- B19 VPt, +1.5% uniaxial strain along [001]: MEAM (force field) (remark: without LO-TO splitting) ω_max(Γ) 294 cm⁻¹
- YLuV2O8 (yttrium lutetium vanadium oxide) (space group No. 82): PET-OMat-S (machine-learned potential) lowest Γ-point phonon frequency excluding acoustic modes (imaginary reported as negative) 118.3 cm⁻¹
- Na3AgTe (sodium silver telluride) (space group No. 176): r2SCAN meta-GGA atomic volume 29 A^3/atom
- SrAgO2 (strontium silver oxide) (space group No. 123): SevenNet-l3i5 (machine-learned potential) C44 18.66 GPa, isotropic Poisson ratio (VRH) 0.288, longitudinal sound velocity vl (polycrystalline) 4.788 km s⁻¹, transverse sound velocity vt of the polycrystalline aggregate 2.613 km s⁻¹, Debye temperature (elastic) 347.9 K
- Sn3GeO8 (space group Immm): HSE06 hybrid DFT (remark: doubtful: it includes the strain energy of another functional's geometry) ΔE_mix vs. P42/mnm GeO2 and P42/mnm SnO2 35.08 meV atom⁻¹
- PtAlPb intermetallic (space group No. 216): PBEsol+SOC formation energy -0.3 eV/atom
- Sr4ZnCdAs4 (space group Cm): rev-vdW-DF2 CBM effective mass 0.09 m_e
- HgIn2PbBr4 (mercury indium lead bromide) (space group No. 12): PET-OMat-S (machine-learned potential) shear modulus (VRH average) 5.39 GPa, E_Hill 13.79 GPa, isotropic Poisson ratio (VRH) 0.281, longitudinal sound velocity vl (polycrystalline) 1.786 km s⁻¹, transverse sound velocity vt of the polycrystalline aggregate 0.986 km s⁻¹, Debye temperature (elastic) 99.21 K
- In3NPAs (space group No. 8): DFT (PBEsol) highest Gamma-point phonon wavenumber of the calculated cell 502.8 cm⁻¹
- HfPtCu2 intermetallic (space group No. 123): r2SCAN meta-GGA (remark: doubtful) avg. Fermi velocity vF 3.302 10⁵ m/s
- PtPd2 (space group P-3m1), +3% biaxial strain in the (0001) plane: HSE12s calculated band gap 0.0 eV
- Au6LiAg (space group Cmmm): mBEEF atomic volume 16 A^3/atom
- K4ZnSb2 (potassium zinc antimonide) (space group No. 166), +2% biaxial strain in the (10-10) plane: r2SCAN meta-GGA strain energy per atom 3.295 meV atom⁻¹, direction-averaged in-plane stress σip (positive for tension) 0.598 GPa
- VWMoSi6 (vanadium tungsten molybdenum silicide) (space group No. 42): r2SCAN meta-GGA density 7.010 g cm⁻³, mean distance to the closest neighbouring atom 2.571 angstrom, unit-cell parameter a 4.500 angstrom, cell parameter along the b axis 7.794 angstrom, c-axis lattice parameter 13.49 angstrom, mean bond length between the V site and its 10 nearest neighbours 2.584 angstrom
- CdZnGeSe4 (space group I-4), -1.2% uniaxial strain along [100]: TASK calculated band gap 2.0 eV
- CaCuN (calcium copper nitride) (space group No. 131): r2SCAN meta-GGA lowest Γ-point phonon frequency excluding acoustic modes (imaginary reported as negative) 90.19 cm⁻¹, average lattice thermal conductivity at room temperature 12.23 W m-1 K-1, 300 K lattice thermal conductivity (LTC) transverse to the c axis 15.51 W m-1 K-1, lattice thermal conductivity in the c direction at room temperature 5.676 W m-1 K-1, average lattice thermal conductivity of the isotopically pure crystal at room temperature 12.58 W m-1 K-1
- Ti6C3N2 (space group C2/m): PET-OMAD-S (machine-learned potential) formation energy -1.4 eV/atom
- RuIr3Ga4 intermetallic (space group No. 229): HLE17 electronic DOS in a window of about ±0.4 eV centered on the Fermi energy 0.222 states/eV per atom
- Mg2Rh3In intermetallic (space group No. 65), -2.25% uniaxial strain along [100]: MS0 atomic volume 15 A^3/atom
- PdPtSi2 (palladium platinum silicide) (space group No. 31), on the lattice of CoPtSi2: vdW-DF-cx electronic DOS in a window of about ±0.2 eV centered on the Fermi energy 0.252 states/eV per atom
- L12 Pt3Cd: DFT-LDA (remark: doubtful) avg. Fermi velocity vF 3.915 10⁵ m/s
- Na2BeGeSeS3 (space group No. 1): r2SCAN meta-GGA formation energy -1.0 eV/atom
- LuScCu2O2Se2 (space group P4mm): PBEsol+U+D3(BJ)-ATM C33 142.7 GPa, C44 29.29 GPa, isotropic Poisson ratio (VRH) 0.315, longitudinal sound velocity vl (polycrystalline) 4.635 km s⁻¹, transverse sound velocity vt of the polycrystalline aggregate 2.411 km s⁻¹, Debye temperature (elastic) 329.5 K
- ZrRhPdAu intermetallic (space group No. 47): r2SCAN meta-GGA formation energy -0.8 eV/atom